First-principles data

Within r2SCAN, Ta2MoCo (P4/mmm) is found to have a reflectance (450 nm) of 59 %, a reflectance (550 nm) of 56 %, a reflectance (633 nm) of 57 % and a reflectance (650 nm) of 57 %.
Within r2SCAN+rVV10, C26H34N8NiO6S2 (P-1, No. 2) is found to have an electron mass (at 2° from [110]) of 16 m_e.
Sr6PtSb2 (P-62m) was studied in r2SCAN+rVV10, where its mean Bader charge (Sr) equals 1.24 e, its mean Bader charge (Pt) equals -3.09 e and its mean Bader charge (Sb) equals -2.16 e.
NaAg2BiI6 (R3, No. 146) was studied in r2SCAN+rVV10, where its band centre from the valence band top (filled shells, I 5p) equals -2.14 eV.
BaCu2SnS4 (P3121, No. 152) was studied in r2SCAN, where its electrons per atom (filled shells, Ba 5p) equals 6.0, its band centre from the valence band top (filled shells, Ba 5p) equals -12.93 eV, its electrons per atom (filled shells, Cu 3d) equals 9.8, its band centre from the valence band top (filled shells, Cu 3d) equals -1.79 eV, its electrons per atom (filled shells, Sn 5s) equals 1.2 and its band centre from the valence band top (filled shells, Sn 5s) equals -9.03 eV.
Within r2SCAN, Pd8GaSn2 (Immm) is found to have a plasma frequency of 4.85 eV, a rms Fermi velocity of 7.00 ×10⁵ m/s, a resistivity times mean free path of 15.2 ×10⁻¹⁶ Ω m², a lowest plasma frequency of 4.62 eV, a highest plasma frequency of 5.21 eV and a resistivity times mean free path along best axis of 13.2 ×10⁻¹⁶ Ω m².
Within r2SCAN, AlAmTeO6 (P-31c) is found to have a formation energy of -2.40 eV/atom.
Within r2SCAN+rVV10 shifted to the HSE06 gap, Nb3TeCl7 (P-3m1, No. 164) is found to have a refractive index at long wavelengths of 2.58, an electronic permittivity of 6.65, a refractive index at 589 nm of 2.43, a birefringence at long wavelengths of 0.383, a birefringence at 589 nm of 0.050 and an onset of direct absorption at 1 per μm of 1.59 eV.
Within r2SCAN, HfTi2NiRh2Al3 (Amm2, No. 38) is found to have a mean Bader charge (Hf) of 1.52 e, a mean Bader charge (Ti) of 1.41 e, a mean Bader charge (Ni) of -3.06 e, a mean Bader charge (Rh) of -2.56 e and a mean Bader charge (Al) of 1.28 e.
La5Ni2Pd5 (C2/m) was studied in r2SCAN, where its formation energy equals -0.67 eV/atom.
Within r2SCAN, Ti2Pt2Cu (P4/mbm) is found to have an interband ε2 (0.5 eV) of 58, an interband ε2 (0.75 eV) of 47, an interband ε2 (1 eV) of 32, an interband ε2 (1.25 eV) of 25, an interband ε2 (1.5 eV) of 28 and an interband ε2 (2 eV) of 22.
Ba2AgGaS4 (P21/c) was studied in r2SCAN+rVV10, where its distance to the next valence band equals 0.00 eV.